First-principles data

With RPBE-D3//r2SCAN+rVV10, we obtain for clean monoclinic HfO2(-111) substrate after PCl3 adsorption (0.76 intact molecules per nm²) (remark: not checked against measurements; at best metastable, as a reacted form is lower in r2SCAN+rVV10) an adsorption energy, defined as E(adsorbate/surface) − E(surface) − E(free adsorbate) of -0.64 eV.
With DFT-r2SCAN, we obtain for Pb interstitial in hydrogenated amorphous silicon nitride (a-SiN:H, 20 at.% H) (in the 0 charge state, mean over the most stable site of each cell) (remark: not checked against measurements; the glass is a bond-switching model; the guest binds to a flaw of the glass in some cells) an incorporation energy with respect to bulk Pb of 1.46 eV and a solution energy referenced to the isolated Pb atom of -1.35 eV.